Computed values

Formula	Symmetry	Functional	Result
Ti2C	Cmcm	HISS	computed E<sub>g</sub> 0.00 eV
ZnCd<sub>2</sub>STe<sub>2</sub>	I-4m2	GGA-PBEsol	G<sub>VRH</sub> 17.91 GPa; E<sub>Hill</sub> 48.00 GPa; c<sub>11</sub> 79.99 GPa; c<sub>12</sub> 27.98 GPa; c<sub>13</sub> 42.72 GPa
LaY<sub>3</sub>Se<sub>8</sub>	Cm	GGA-PBEsol	m<sub>e</sub>* 0.37 mₑ
Rb<sub>2</sub>AuF	Cmcm	PET-MAD-S 1.6 (machine-learned potential)	E<sub>form</sub> -1.53 eV per atom